First-principles data

A surface Hf atom (bonded to 6 O, and to O of the adsorbate; 3.3 Å below the adsorbate-free surface's top heavy atom) beside intact adsorbed tBuOH on amorphous HfO2 bearing 6.7 OH groups per square nanometer (coverage 0.84 per nm²) was studied in HSE06 ΔSCF on r2SCAN+rVV10 geometries (remark: its lab check passed, but had no case like this; one small patch, and a learned potential made the glass; less sure for a transition metal in a compound), where its core-level Hf 4f7/2 binding-energy shift (relative to the substrate's own line) equals 0.31 eV.